Computed values

- Sn:HfO2 in the antipolar Pbca phase, 6.25 cation% Sn, unstressed, disorder represented by a single Hf30Sn2O64 quasirandom cell: r²SCAN+rVV10 cell volume normalised by the number of cation sites 32.86 Å³
- Hf0.5Zr0.5O2:Gd,Ce (antipolar Pbca, Gd = 12.5% of cations, Ce = 6.25% of cations, compensating V_O = 3.12% of O sites), unstressed, disorder represented by a single Hf13Zr13Gd4Ce2O62 quasirandom cell: r²SCAN+rVV10 (remark: the antipolar phase is strongly distorted) cell volume normalised by the number of cation sites 34.56 Å³